| formula | space group | theory | shear modulus [GPa] | tensile modulus [GPa] |
|---|---|---|---|---|
| Ir7Pt | Fm-3m | r2SCAN+rVV10 | 221 | 555 |
| PdCu5Al2 | Pbam | r2SCAN meta-GGA | 50 | 136 |
| Fe6Ga | R-3m | r2SCAN meta-GGA | 71 | 188 |
| MgNiF6 | Fm-3m | r2SCAN meta-GGA | 41 | 105 |
| ZnMnSn2O6 | R3 | r2SCAN+U | 53 | 144 |
| Zr2(PO4)2(SeO4) | Pc | r2SCAN+rVV10 | 34 | 81 |
| Ta2Sb4O11 | P-1 | r2SCAN meta-GGA | 39 | 95 |
| Ca3MoO6 | R-3 | r2SCAN meta-GGA | 52 | 135 |
| LiSr3Tl | Cmcm | DFT (PBEsol) | 13 | 32 |
| MnGaGe | P4/nmm | r2SCAN meta-GGA | 43 | 108 |
| CaCu2Ga3 | P6/mmm | r2SCAN meta-GGA | 57 | 140 |
| CaMg8Pd4 | I4/mmm | r2SCAN meta-GGA | 29 | 77 |